Simulation summary

ωB97M-V//r2SCAN+rVV10 gives AlEt3 adsorbed on Si(111), with one H on each top Si atom (coverage 0.87 per nm², intact) (remark: not checked against measurements; counts from the monomer, though the vapour can be largely dimers) an E_ads (negative for stable adsorption) of -0.67 eV.